Simulation summary

Crystal & Case & Functional & Remark & Result \\
\hline
amorphous Cu$_{50}$Ta$_{50}$ with one Cu atom replaced by Zr & site-averaged & PBEsol on r2SCAN geometries & not checked against measurements; a learned potential made the glass; only 1 site gave a value; sites were chosen for an easy hop of the host's atom & binding energy of the solute–V_Cu pair at neighbouring sites (positive = bound) -0.01 eV; barrier to jump into a neighbouring Cu vacancy 0.55 eV \\
amorphous Cu$_{50}$Zr$_{50}$ with one Cu atom replaced by Pt & site-averaged & r2SCAN meta-GGA & not checked against measurements; a learned potential made the glass; sites were chosen for an easy hop of the host's atom & binding energy of the solute–V_Cu pair at neighbouring sites (positive = bound) 0.18 eV \\